Simulation summary

compound & system & functional & remark & result \\
\hline
hydroxylated monoclinic HfO2(-111), with 2.3 terminal OH and 2.3 bridging OH per nm² & band of the rock of CH3 bonded to Si (the highest in wavenumber of 3 such; 3 modes per cell) at the reacting site after the step O-H* + SiMe3Cl → O-SiMe3* + HCl, 1.3 nm² cell & GGA-PBEsol & not checked against measurements; the product may have lower forms; rough, from few k-points & infrared intensity (per cell, summed over both in-plane directions) 410 km/mol \\
bare (100) face of TiN & N atom (bonded to 2 C, and to Ti of the surface) of intact adsorbed pyridine, surface coverage 0.86 nm⁻² & RPBE ΔSCF on r²SCAN+rVV10 geometries & not checked against measurements & core-level N 1s binding-energy shift (relative to N bonded to 2 C in gaseous pyridine, after adding the adsorbate-free surface's work function) -4.02 eV \\
I⁺ fragment ion production via e⁻ + CFI → CF + I⁺ + 2e⁻ in the gas phase & - & CCSD(T)//ωB97X-D3(BJ) & - & thermochemical threshold energy at 0 K 12.16 eV \\
Ti at the (11-22)[1-100] symmetric tilt grain boundary of hcp Ru & Γ = 1/0.95 atoms/nm² & r²SCAN & not checked against measurements; the host has moments that may be an artifact & free-surface segregation energy from a substitutional site in bulk Ru (negative if bound) (solute left where the cleavage finds it) -0.47 eV \\